First-principles data

Sr$_2$SBr$_2$ (Ibam) by PBE → density 3.330 g/cm^3, mean nearest-neighbour (NN) spacing 2.946 Å, lattice parameter a 7.946 Å, lattice constant b 11.62 Å, c-axis lattice parameter 7.932 Å, mean Br-site bond distance (CN = 3) 3.140 Å
hcp Mg (P63/mmc), -3.6% biaxial strain in the (11-20) plane, other dimensions held by PBEsol (remark: doubtful) → density of states within about 0.2 eV of the Fermi energy 0.361 states/eV per atom